Simulation summary

compound; space group; system; functional; remark; energy of formation [eV]
Heusler LiAg2In; Fm-3m; neutral point defect V_Li, 32-atom supercell, referenced to the pure elements; PW91; -; 1.60
Ge2 S3 Sn1; P3m1; neutral point defect V_Ge (site 1 of 2), 24-atom supercell, referenced to the pure elements; PBEsol; -; 0.45
delafossite CuInO2; R-3m; neutral In-on-Cu antisite, 28-atom cell, from the pure elements; PBEsol; -; 0.03
alpha-Pt2Si; -; neutral point defect Pt_Si, 24-atom simulation cell, Si-rich chemical potentials; PBE; -; 4.58
Si1 Ta2; I4/mcm; neutral point defect V_Ta, 24-atom simulation cell, Si-rich chemical potentials; PBE; doubtful: it includes the strain energy of another functional's geometry; 1.96
Cu; -; neutral point defect Cu_i, 27-atom supercell, referenced to the pure elements; r2SCAN; -; 4.91
Hf3 N4; I-43d; neutral point defect Cu_i, 28-atom simulation cell, N-rich chemical potentials; r2SCAN; -; 2.65
ordered W0.5Mo0.5GeSi; Amm2; neutral point defect V_Si (next to 3 Ge, 3 Mo, 2 Si and 2 W), 36-atom supercell, referenced to the pure elements; r2SCAN; -; 2.37
Bi1 I1 Se1; Pnma; neutral point defect I_Se, 24-atom supercell, referenced to the pure elements; PBE+D3(BJ); -; 0.65
Ag2 O3; Fdd2; neutral point defect V_O (2-fold site), 30-atom simulation cell, O-rich chemical potentials; MACE-MPA-0 (machine-learned potential); -; 0.14
Ba1 Br2 Na4 S2; P4/mmm; neutral point defect H_i, 36-atom supercell, referenced to the pure elements; MACE-MPA-0+D3(BJ) (machine-learned potential); -; 0.95
Si2 Sr1; P4132; neutral point defect B_i, 24-atom simulation cell, Sr-rich chemical potentials; PBEsol; -; 2.14